Simulation summary

According to SCAN+rVV10, a neutral O vacancy in H4FeO2Br2 (#12) (cell size N_atoms = 36) has a cell spin magnetic moment of 16 μ_B and a maximum site-projected spin moment of 3.649 μ_B.
At the rVV10 level, Hf-site Zn in 1T-HfS2 (1/9 substitution) (remark: doubtful: the moment doesn't fit the electron count, so bands are partly filled on this k-mesh) shows a cell spin magnetic moment of 0.889 μ_B and a maximum site-projected spin moment of 0.106 μ_B.
According to PBEsol, P substituting for Se (site 1 of 2) in Pb8S5Se3 (P2/m) (1 in 6) (remark: doubtful) has a cell spin magnetic moment of 0.198 μ_B and a maximum site-projected spin moment of 0.045 μ_B.
At the LDA level, S substituting for Br in CsO3Br (R3m) (1 in 9) shows a cell spin magnetic moment of 1 μ_B and a maximum site-projected spin moment of 0.439 μ_B.
At the PBEsol level, a neutral Na-on-Ti antisite in NaTi2Cl6 (#162) (cell size N_atoms = 27) (remark: doubtful: it relaxed to a cell whose proportions differ from the given one's by over 8%) shows a cell spin magnetic moment of 6 μ_B and a maximum site-projected spin moment of 1.068 μ_B.
According to LDA, Cl-site Se (site 3 of 6) in FeCl3 (#1) (1/24 substitution) has a cell spin magnetic moment of 1 μ_B and a maximum site-projected spin moment of 3.736 μ_B.
According to r2SCAN+rVV10, vanadium-site Sn in Mg3V2O8 (#64) (1/4 substitution) has a cell spin magnetic moment of 1 μ_B and a maximum site-projected spin moment of 0.360 μ_B.
At the LDA level, Se-site Bi (next to 4 Zn) in HgZn3Se2Te2 (#156) (1/8 substitution) (remark: doubtful) shows a cell spin magnetic moment of 0.020 μ_B and a maximum site-projected spin moment of 0.004 μ_B.
According to r2SCAN+SOC, Co-site Cr in CoPtF6 (#163) (25% Cr-doped) has a cell spin magnetic moment of 10.98 μ_B, a maximum site-projected spin moment of 2.745 μ_B and a highest atom-resolved orbital moment mL in absolute value of 0.077 μ_B.
At the r2SCAN level, Ti-site Nb (next to 8 Rh and 4 Ti) in Ti3Rh2Au (#123) (1/12 substitution) (remark: doubtful) shows a cell spin magnetic moment of 5.457 μ_B.
According to HSE06, Na substituting for Ba in Ruddlesden-Popper Ba2ZrO4 (I4/mmm) (1 in 10) (remark: doubtful) has a cell spin magnetic moment of 1 μ_B.
According to r2SCAN, Ti-site Ca in karrooite (MgTi2O5) (1/12 substitution) has a cell spin magnetic moment of 0.000 μ_B and a maximum site-projected spin moment of 0.424 μ_B.
At the HSE06 level, a neutral Sc vacancy (site 4 of 4) in Sc4InAl2N7 (#8) (cell size N_atoms = 42) (remark: doubtful) shows a cell spin magnetic moment of 1 μ_B.
At the r2SCAN level, a neutral H vacancy in LiF2H (#194) (cell size N_atoms = 32) shows a cell spin magnetic moment of 1 μ_B and a maximum site-projected spin moment of 0.452 μ_B.
According to r2SCAN+rVV10, neutral interstitial C in MgB2C2 (#58) (cell size N_atoms = 60) has a cell spin magnetic moment of 2 μ_B and a maximum site-projected spin moment of 0.244 μ_B.
According to PBEsol, Ge substituting for Sb in BaSb2B2O7 (R32) (1 in 8) has a cell spin magnetic moment of 1 μ_B and a maximum site-projected spin moment of 0.113 μ_B.
At the HSE03 level, Te-site Ir in α-TeO2 (12.5% Ir-doped) shows a cell spin magnetic moment of 1 μ_B and a maximum site-projected spin moment of 0.585 μ_B.
At the r2SCAN level, O-site F (1-fold site) in SrCaS2O8 (#164) (1/24 substitution) shows a cell spin magnetic moment of 1 μ_B and a maximum site-projected spin moment of 0.242 μ_B.
At the PBEsol level, neutral interstitial Se in Ca5MnSe6 (#12) (cell size N_atoms = 36) shows a cell spin magnetic moment of 15 μ_B and a maximum site-projected spin moment of 4.440 μ_B.
According to PBEsol, a neutral As vacancy (site 3 of 3) in ordered AlP0.25As0.75 (#6) (cell size N_atoms = 32) has a cell spin magnetic moment of 0.999 μ_B and a maximum site-projected spin moment of 0.060 μ_B.
At the LDA+U level, W substituting for Ni in 2H-BaNiO3 (P63/mmc) (1 in 6) shows a cell spin magnetic moment of 2 μ_B and a maximum site-projected spin moment of 0.817 μ_B.
According to r2SCAN, a neutral Co vacancy (next to 12 Co) in TaCo7 (#225) (cell size N_atoms = 32) (remark: doubtful) has a cell spin magnetic moment of 37.16 μ_B.
According to PBEsol, Mn-site Cd in Ca2MnSbO6 (#11) (1/4 substitution) (remark: not the ground state) has a cell spin magnetic moment of 11 μ_B and a maximum site-projected spin moment of 3.218 μ_B.
According to PBEsol+SOC, Mn substituting for Zn in zinc-blende ZnS (F-43m) (1 in 16) has a cell spin magnetic moment of 5 μ_B, a maximum site-projected spin moment of 4.219 μ_B and a highest atom-resolved orbital moment mL in absolute value of 0.003 μ_B.